Simulation summary

ScPd2Zn3 [P6/mmm], Au substituting for Zn, 1 in 18 by DFT (PBEsol) -> electronic DOS in a window of about ±0.4 eV centered on the Fermi energy 0.537 states/eV per atom
C2N3Nb4W [P3m1] by HSE06 hybrid DFT -> electronic DOS in a window of about ±0.4 eV centered on the Fermi energy 0.228 states/eV per atom
Ga3PtRu2 [P4/mmm], neutral Pt vacancy defect (VPt), 24-site supercell by HSE06 hybrid DFT -> electronic DOS in a window of about ±0.4 eV centered on the Fermi energy 0.268 states/eV per atom
Ir2O9PW2 [Cm], long dopant–dopant distance by vdW-DF3-opt2 -> electronic DOS in a window of about ±0.4 eV centered on the Fermi energy 0.342 states/eV per atom
Al4C5Zr2 [R-3m] by rVV10 -> electronic DOS in a window of about ±0.4 eV centered on the Fermi energy 0.170 states/eV per atom
epsilon-tantalum mononitride [P-62m], Zn atom occupying a Ta lattice site (ZnTa) (6-fold site), 1 out of 18 by optPBE-vdW -> electronic DOS in a window of about ±0.4 eV centered on the Fermi energy 0.160 states/eV per atom
HfNi2Si2 [I4/mmm], Sb atom occupying a Ni lattice site (SbNi), 1 out of 10 by HSE06 hybrid DFT -> electronic DOS in a window of about ±0.4 eV centered on the Fermi energy 0.256 states/eV per atom
Cu2Ge4VZr [P4mm], In atom occupying a Ge lattice site (In_Ge) (next to 4 Cu and 4 V), 1 out of 16 by DFT (PBEsol) -> electronic DOS in a window of about ±0.4 eV centered on the Fermi energy 0.370 states/eV per atom
ordered TaMoSe2.5Te1.5 [P3m1] by mBEEF -> electronic DOS in a window of about ±0.4 eV centered on the Fermi energy 0.277 states/eV per atom, spin polarization near the Fermi level -3.69 %, highest spin magnetic moment among all atomic sites 0.502 Bohr magnetons
Y2Pd5Ag [I4/mmm] by HSE06 hybrid DFT -> electronic DOS in a window of about ±0.4 eV centered on the Fermi energy 0.139 states/eV per atom
AlCrFeW [F-43m] by r2SCAN meta-GGA -> electronic DOS in a window of about ±0.4 eV centered on the Fermi energy 0.680 states/eV per atom, spin polarization near the Fermi level -88.02 %, highest spin magnetic moment among all atomic sites 0.983 Bohr magnetons
As2Pd7Zr [Fmmm] by DFT (PBEsol) -> electronic DOS in a window of about ±0.4 eV centered on the Fermi energy 0.424 states/eV per atom